| Formula | Case | Theory | Remark | First vertical ionization energy [eV] | First adiabatic ionization energy [eV] | Vertical electron affinity [eV] | Adiabatic electron affinity [eV] | Anion vertical electron detachment energy (VEDE) [eV] |
|---|---|---|---|---|---|---|---|---|
| gaseous Mo(CO)3(PF3) | name: tricarbonyl(trifluorophosphine)molybdenum | r²SCAN-D4//ωB97X-D3(BJ) | not checked against measurements | 8.59 | 8.24 | 1.63 | 1.99 | 2.14 |